Computed values

PBEsol predicts that rutile-type TiO₂ with 1 Zr substituted for Ti per 8 formula units ((110) film clamped to the lattice of SnO2, space group P1, the ideal rutile cell's axes a ≤ b, single domain at 0 K and fixed strain) (remark: the same calculation in r2SCAN+rVV10 missed its lab check; functionals give different space groups; for one orientation of the dopants; the cell is polar, so this may be a frozen ferroelectric's response; undoped rutile TiO2 comes out much too soft) has a lowest principal static permittivity of 57.7, a middle principal static permittivity of 80.9 and a highest principal static permittivity of 227.
LDA gives the perovskite polymorph of LaScO₃ ((110) film at -2% biaxial strain, space group Pnma, pseudocubic axes a ≤ b, single domain at 0 K and fixed strain) (remark: not checked against measurements) a lowest principal static permittivity of 26.2, a middle principal static permittivity of 27.1 and a highest principal static permittivity of 28.7.